Computed values

## amorphous HfO2 surface bearing 6.7 OH groups per nm², reaction [C5H7O2]* + Hf(OtBu)4 → OtBu* + [C5H7O2]Hf(OtBu)3* (Hf(OtBu)4 = tetrakis(tert-butoxo)hafnium) at a full inhibitor layer of acetylacetone (enol) (bound by Hacac + OH* → C5H7O2* + H2O; 3.3 per nm²), less one molecule per cell,, 1.19 nm² slab cell, gas phase at 10 Pa
transition-state theory on rev-vdW-DF2//r2SCAN+rVV10 results
remark: not checked against measurements; an unconfirmed saddle; crowded by its periodic images; one patch of a glass that a learned potential made; the product can fall back, so it assumes a further step that takes 1 s; with estimated vibrations
log10 of the net turnover frequency in s⁻¹ at 150 °C, neglecting competing reactions: -24.6
log10 of the net turnover frequency in s⁻¹ at 250 °C, neglecting competing reactions: -23.9
log10 of the net turnover frequency in s⁻¹ at 350 °C, neglecting competing reactions: -23.5

## amorphous Al2O3 surface bearing 7.2 OH groups per nm², reaction HfCpCl3 → Hf(C5H5)Cl2* + Cl* (with one of the surface's OH pulled off it and onto the Hf in the product's settled form; HfCpCl3 = trichloro(cyclopentadienyl)hafnium), 1.11 nm² slab cell, gas phase at 10 Pa
transition-state theory on ωB97M-V//r2SCAN+rVV10 results
remark: r2SCAN+rVV10 missed its lab check on sticking probabilities; includes a surface proton's move; one patch of a glass that a learned potential made; other bonds change too; the product can fall back, so it assumes a further step that takes 1 s; the saddle may be that of another motion; the slab has a lower form
log10 of the net turnover frequency in s⁻¹ at 150 °C, neglecting competing reactions: -6.3
log10 of the net turnover frequency in s⁻¹ at 250 °C, neglecting competing reactions: -5.1
log10 of the net turnover frequency in s⁻¹ at 350 °C, neglecting competing reactions: -4.4
log10 of the net turnover frequency in s⁻¹ at 450 °C, neglecting competing reactions: -5.3

## clean Ru(0001) surface, reaction HfI4 → HfI3* + I* at a full inhibitor layer of trimethoxy(propyl)silane (bound by Si(nPr)(OMe)3 → SiC6H15O3* + ½ H2; 1.9 per nm²), 1.57 nm² slab cell, gas phase at 10 Pa
transition-state theory on r2SCAN+rVV10 results
remark: not checked against measurements; from a constrained structure, not a true saddle; other bonds change too; the inhibitors move aside, over an unknown barrier; the top may be a constrained point on the way into the layer; with estimated vibrations
log10 of the net turnover frequency in s⁻¹ at 150 °C, neglecting competing reactions: 4.0
log10 of the net turnover frequency in s⁻¹ at 250 °C, neglecting competing reactions: 3.9
log10 of the net turnover frequency in s⁻¹ at 350 °C, neglecting competing reactions: 3.9

## amorphous SiO2 surface bearing 4.1 OH groups per nm², reaction O-H* + MoCl5 → O-MoCl4* + HCl at a full inhibitor layer of dichlorodimethylsilane (bound by SiMe2Cl2 + H* → SiC2H6Cl* + HCl; 2.8 per nm²), less one molecule per cell,, 1.45 nm² slab cell, gas phase at 10 Pa
transition-state theory on r2SCAN+rVV10 results
remark: not checked against measurements; one patch of a glass that a learned potential made; the slab has a lower form; with estimated vibrations
log10 of the net turnover frequency in s⁻¹ at 250 °C, neglecting competing reactions: -3.2
log10 of the net turnover frequency in s⁻¹ at 400 °C, neglecting competing reactions: -2.8
log10 of the net turnover frequency in s⁻¹ at 550 °C, neglecting competing reactions: -2.4

## amorphous Si3N4 with 4.3×10¹⁴ cm⁻² NH2 and 4.3×10¹⁴ cm⁻² NH, reaction [C5H7O2]* + Mo(NtBu)2(NMe2)2 → NMe2* + [C5H7O2]Mo(NtBu)2(NMe2) (Mo(NtBu)2(NMe2)2 = bis(tert-butylimido)bis(dimethylamido)molybdenum) at a full inhibitor layer of acetylacetone (enol) (bound by Hacac + NH2* → C5H7O2* + NH3; 3.4 per nm²), less one molecule per cell,, 1.16 nm² slab cell, gas phase at 10 Pa
transition-state theory on HSE06-D3(BJ)//r2SCAN+rVV10 results
remark: not checked against measurements; crowded by its periodic images; from a constrained structure, not a true saddle; its edge-sharing tetrahedra may be unusually reactive; one patch of a glass that a learned potential made; the final products' energy is unknown; the slab has a lower form; with estimated vibrations
log10 of the net turnover frequency in s⁻¹ at 150 °C, neglecting competing reactions: -52.6
log10 of the net turnover frequency in s⁻¹ at 250 °C, neglecting competing reactions: -43.6
log10 of the net turnover frequency in s⁻¹ at 350 °C, neglecting competing reactions: -37.4

## clean TiN (100) facet, reaction CoCp(CO)2 → Co(CO)2* + C5H5* (CoCp(CO)2 = dicarbonyl(cyclopentadienyl)cobalt), 1.16 nm² slab cell, gas phase at 10 Pa
transition-state theory on r2SCAN+rVV10 results
remark: this method missed its lab check on sticking probabilities; a higher saddle may lie on the way; a lower path may exist; the adsorbed molecule has a nearly broken bond; the product can fall back, so it assumes a further step that takes 1 s; the saddle may be that of another motion
log10 of the net turnover frequency in s⁻¹ at 150 °C, neglecting competing reactions: -14.2
log10 of the net turnover frequency in s⁻¹ at 250 °C, neglecting competing reactions: -11.5
log10 of the net turnover frequency in s⁻¹ at 350 °C, neglecting competing reactions: -9.7
log10 of the net turnover frequency in s⁻¹ at 450 °C, neglecting competing reactions: -8.3

## clean W(110) surface, reaction HfCp(OMe)3 → C8H13HfO3* + H* (by C-H scission; HfCp(OMe)3 = (cyclopentadienyl)trimethoxohafnium) at a full inhibitor layer of acetic acid (bound by AcOH → C2H3O2* + ½ H2; 7.4 per nm²), 1.48 nm² slab cell, gas phase at 10 Pa
transition-state theory on rev-vdW-DF2//r2SCAN+rVV10 results
remark: not checked against measurements; assumes that the H is carried off; the inhibitors move aside, over an unknown barrier; with estimated vibrations
log10 of the net turnover frequency in s⁻¹ at 150 °C, neglecting competing reactions: -36.0
log10 of the net turnover frequency in s⁻¹ at 250 °C, neglecting competing reactions: -30.5
log10 of the net turnover frequency in s⁻¹ at 350 °C, neglecting competing reactions: -26.8

## clean Mo(110) surface, reaction MoCl5 → MoCl4* + Cl* at a full inhibitor layer of ethanol (bound by EtOH → C2H5O* + ½ H2; 5.9 per nm²), 1.54 nm² slab cell, gas phase at 10 Pa
transition-state theory on r2SCAN+rVV10 results
remark: not checked against measurements; an upper limit; other bonds change too; the adsorbed precursor is ionized, so this holds only at about one per cell; the inhibitors move aside, over an unknown barrier; with estimated vibrations
log10 of the net turnover frequency in s⁻¹ at 250 °C, neglecting competing reactions: 4.1
log10 of the net turnover frequency in s⁻¹ at 400 °C, neglecting competing reactions: 4.1
log10 of the net turnover frequency in s⁻¹ at 550 °C, neglecting competing reactions: 4.0

## amorphous TiO2 surface bearing 4.1 OH groups per nm², reaction MoCl5 → MoCl4* + Cl* at a full inhibitor layer of (dimethylamino)trimethylsilane (bound by SiMe3(NMe2) + H* → SiC3H9* + C2H7N; 3.4 per nm²), 1.46 nm² slab cell, gas phase at 10 Pa
transition-state theory on rev-vdW-DF2//r2SCAN+rVV10 results
remark: not checked against measurements; from a constrained structure, not a true saddle; one patch of a glass that a learned potential made; the product can fall back, so it assumes a further step that takes 1 s; the top may be a constrained point on the way into the layer; with estimated vibrations
log10 of the net turnover frequency in s⁻¹ at 250 °C, neglecting competing reactions: -11.3
log10 of the net turnover frequency in s⁻¹ at 400 °C, neglecting competing reactions: -11.9
log10 of the net turnover frequency in s⁻¹ at 550 °C, neglecting competing reactions: -12.3

## bare Pt(111), reaction [C2H3O2]* + HfCl4 → Cl* + [C2H3O2]HfCl3* at a full inhibitor layer of acetic acid (bound by AcOH → C2H3O2* + ½ H2; 7.2 per nm²), 1.67 nm² cell, gas at 10 Pa
transition-state theory on optB88-vdW//r2SCAN+rVV10 results
remark: not checked against measurements; an inhibitor lifts off the surface, over an unknown barrier; an unconfirmed saddle; includes a rearrangement of the surface; the product can fall back, so it assumes a further step that takes 1 s; with estimated vibrations
log10 of the net turnover frequency in s⁻¹ at 150 °C, neglecting competing reactions: 4.1
log10 of the net turnover frequency in s⁻¹ at 250 °C, neglecting competing reactions: 1.9
log10 of the net turnover frequency in s⁻¹ at 350 °C, neglecting competing reactions: -0.4